| Formula | Symmetry | Case | Method | Remark | Result |
|---|---|---|---|---|---|
| [1-10] symmetric tilt boundary Σ11(113) in BCC tungsten | - | - | PBEsol | not checked against measurements | work of separation 5.59 J/m² |
| a-In–Ga–Zn–O with cation ratio In:Ga:Zn = 4:2:3 | - | O atom (bonded to 1 In and 2 Ga; 3.44 Å from the defect) at interstitial H (charge -1; as a hydroxyl; nearest metals Zn at 2.5 Å, In at 2.7 Å, In at 2.7 Å, In at 2.9 Å and Ga at 3.1 Å) | r²SCAN | such values missed their lab check; a learned potential made the glass; it may ionize in a larger cell; metals trap two of the electrons, and in HSE06 such forms are almost never as stable as charge +1 | quadrupole coupling C_Q of ¹⁷O 5.04 MHz; field-gradient asymmetry η 0.52 |
| bare MgO(100) | - | etch step SF4(g) → F (on 1 Mg) + SF3 (on 2 Mg and 1 O) (SF4 breaking its S-F bond), 1.41 nm² cell | r2SCAN+rVV10 | - | highest occupied level of the slab (before the step, relative to vacuum) -5.46 eV; lowest unoccupied level of the slab (before the step, relative to vacuum) -1.39 eV; change in the cell's outward dipole (with the products adsorbed, from the surface before the step) -0.75 e Å |
| cubic zinc-blende Ga0.75Sc0.25N with 4.17% of the cations substituted by Lu | - | stress-free, one quasi-random Ga34Sc12Lu2N48 cell | r2SCAN+rVV10 | - | effective coordination number of Ga 4.0; mean bond length of Ga 1.962 Å; effective coordination number of Sc 4.0; mean bond length of Sc 2.072 Å; effective coordination number of Lu 4.0; mean bond length of Lu 2.146 Å |
| gaseous RhCp(OH2) | - | name: aqua(cyclopentadienyl)rhodium | PBE0-D3(BJ)//ωB97X-D3(BJ) | the singlet is spin-contaminated, so the true gap is probably about twice this | electronic energy of the singlet relative to the triplet 0.26 eV |
| gas-phase reaction TaH5 + H2O → TaH4(OH) + H2 | - | - | PBE0-D3(BJ) | - | magnitude of the transition state's imaginary frequency 1183 cm-1; O-H distance in the transition state (breaking bond) 1.231 Å; Ta-H distance in the transition state (breaking bond) 1.894 Å; H-H distance in the transition state (forming bond) 1.027 Å; Ta-O distance in the transition state (forming bond) 2.114 Å |
| the reaction C2* → 2 C* on Si-terminated HfSi(210) (axes b < c < a) | - | - | RPBE//rev-vdW-DF2 | not checked against measurements; the surface itself rearranges | reaction energy (each species adsorbed separately) 1.58 eV |
| HfO2/Ge(001) stack | - | Ge atom (bonded to 4 Ge at 2.45 to 2.46 Å; 7.6 Å into the Ge from the interface) in a stack | HSE06 | one small model of the interface | intrinsic-atomic-orbital (IAO) charge of Ge (ground state) 0.00 e |
| Mn at the Cu(111)/β-Si3N4(0001) coincidence interface | - | substituting on the most open Cu site, one solute atom per 0.50 nm², matched at 9:1 surface cells, rotated by 0°, Si3N4 strained by -0.3% and -0.3% | r²SCAN | not checked against measurements; an idealized interface, with no sites tried inside the Si3N4 | segregation energy from a substitutional site in bulk Cu (negative if bound) -0.06 eV |
| the gas-phase addition MoO2I2 + NH3 → MoO(NH2)(OH)I2 | - | - | ωB97M-V//ωB97X-D3(BJ) | not checked against measurements | reaction enthalpy at 298 K 20.1 kJ/mol; Gibbs energy of reaction at 100 °C and 1 bar 72.8 kJ/mol; Gibbs energy of reaction at 200 °C and 1 bar 86.6 kJ/mol; Gibbs energy of reaction at 300 °C and 1 bar 100.2 kJ/mol; Gibbs energy of reaction at 400 °C and 1 bar 113.4 kJ/mol |
| Ce-substituted Pca2₁ ZrO2, 18.8% of cation sites | - | stress-free, one quasi-random Zr26Ce6O64 cell, uniform polarization reversal with oxygen crossing the cation planes, through Pbcm | PBEsol | the same calculation in r2SCAN+rVV10 missed its lab check; real films switch at far lower fields | intrinsic coercive field from the path's steepest slope (forward) 12.7 MV/cm; intrinsic coercive field from the path's steepest slope (backward) 12.4 MV/cm |
| B in place of one Si atom in the top plane of the Ni/Si-terminated NiSi(111) surface | - | axes b < a < c | rev-vdW-DF2 | this method missed its lab check on pure metals | substitution energy (B taken from gaseous BH3 minus 3/2 H2, Si returned to solid Si) -0.21 eV; segregation energy (from the like site 4.9 Å deep, negative if this site is favored) -0.46 eV |
| cubic diamond (carbon) | - | substitutional Be atom, net spin 1 μB at charge -1 and 0 μB at charge -2 | HSE06 + one-dimensional multiphonon theory | from an extrapolated curve; other routes probably dominate; such values missed their lab check badly, and real capture can be far faster | direct multiphonon capture cross-section at 300 K (hole capture at charge -2) 5.1e-21 cm²; direct multiphonon capture cross-section at 150 K (hole capture at charge -2) 9.6e-21 cm²; direct multiphonon capture cross-section at 450 K (hole capture at charge -2) 4.6e-21 cm²; direct multiphonon capture coefficient at 300 K (hole capture at charge -2) 7.7e-14 cm³/s; activation energy of the capture cross-section near 300 K (hole capture at charge -2) -0.02 eV |
| the gas-phase dissociative electron attachment e⁻ + (SiMe2OMe)2O → CH3OSi(CH3)OSi(CH3)2OCH3 + CH3⁻ | - | parent molecule: 1,3-dimethoxytetramethyldisiloxane | r2SCAN-D4//ωB97X-D3(BJ) | not checked against measurements | thermochemical threshold energy at 0 K 3.86 eV |
| TiAl (titanium aluminide) | #123 | (111) CTB, under 3% compressive strain along the plane's normal, counting the work against that constant stress | RPBE on r2SCAN geometries | not checked against measurements | fault energy 60.5 mJ/m² |
| bixbyite indium(III) oxide | - | vanadium substituting for In, in its lowest form at each charge | HSE06 | not checked against measurements | relaxation volume (charge 0) -7.1 Å³ |
| gas-phase abstraction Ru(EtCp)2 + H → Ru(cyclo[C(CH2CH2)CHCHCHCH])(EtCp) + H2 | - | - | PBE0-D3(BJ)//ωB97X-D3(BJ) | the same calculation in ωB97M-V missed its lab check on activation energies | activation enthalpy at 298 K (from separated reactants, doublet path) 23.7 kJ/mol |
| amorphous HfO2 on amorphous SiO2 | - | interstitial H (charge +1; 1.7 Å into the amorphous SiO2 from the interface; nearest its centre are H at 0.0 Å, O at 1.0 Å and Si at 2.3 Å) in a stack | PBEsol on HSE06 geometries | atoms' shifts narrowly missed their lab check; one small model of the interface | initial-state O 1s binding-energy shift caused by the defect (one atom 1.0 Å from the defect's centre) 2.40 eV; initial-state Si 2p binding-energy shift caused by the defect (one atom 2.3 Å from the defect's centre) 0.91 eV; initial-state O 1s binding-energy shift caused by the defect (one atom 2.3 Å from the defect's centre, the lower in value of 2 sorts there) 0.56 eV; initial-state O 1s binding-energy shift caused by the defect (one atom 2.3 Å from the defect's centre, the higher in value of 2 sorts there) 0.62 eV; initial-state O 1s binding-energy shift caused by the defect (one atom 2.7 Å from the defect's centre) 0.66 eV; initial-state Hf 4f binding-energy shift caused by the defect (one atom 2.8 Å from the defect's centre) 0.64 eV |
| an O vacancy near the interface of Al2O3 on Al0.25Ga0.75N(0001) | - | 3.6 Å into the amorphous Al2O3 from interface 1, the Ga face, (0001), of Al0.25Ga0.75N against Al2O3, at a site bonded to 3 Al | HISS | one site in one model; a metastable level in HSE06; includes a wider rearrangement of the stack; not converged with the cell's size; a lower structure may be missing; the same calculation in HSE06 missed its lab check | transition level above valence band of Al0.25Ga0.75N (+2/+1) 3.68 eV |
| gas-phase reaction SiF3N(CH3)2 → SiF3NCH3 + CH3 | - | - | a collision-limit estimate on PBE0-D3(BJ) with Lindemann falloff | not checked against measurements | log10 of an upper bound on the rate constant in s⁻¹ (300 °C, in 100 Pa of N2) -13.5 |
| Ta3N5 (tantalum(V) nitride) | #63 | - | rev-vdW-DF2 | - | highest phonon frequency, without LO-TO splitting 926 cm-1; zero-point energy 0.072 eV/atom; vibrational entropy at 298 K per mole of formula units 157.2 J/(mol K) |
| Co (cobalt) | #194 | - | RPBE on rescaled PBEsol geometries | - | bulk density of states at the Fermi level 0.903 states/(eV atom) |
| pristine Ru(0001) | - | reaction [C2H3O2]* + Hf(NMe2)4 → NMe2* + [C2H3O2]Hf(NMe2)3* (Hf(NMe2)4 = tetrakis(dimethylamido)hafnium) at a full inhibitor layer of acetic acid (bound by AcOH → C2H3O2* + ½ H2; 7.6 per nm²), less one molecule per cell,, 1.57 nm² cell, gas at 10 Pa | transition-state theory on r2SCAN+rVV10 | not checked against measurements; a product has no bond to the surface, and might desorb; with estimated vibrations | log10 of the net rate per site in s⁻¹, ignoring competing reactions (150 °C) -21.2; log10 of the net rate per site in s⁻¹, ignoring competing reactions (250 °C) -18.4; log10 of the net rate per site in s⁻¹, ignoring competing reactions (350 °C) -16.5 |
| reorganized amorphous Ta2O5 surface with OH termination after HF adsorption to a coverage of 6.3 nm⁻² | - | reaction HF(g) → HF(surface, split or whole), 1.27 nm² cell | r2SCAN+rVV10 | not checked against measurements; a rebuilt layer, which a real surface needn't reach; one patch of a glass that a learned potential made | mean reaction energy (from zero up to this coverage) -1.25 eV; mean reaction energy (from 4.7 per nm² up to this coverage) -1.14 eV |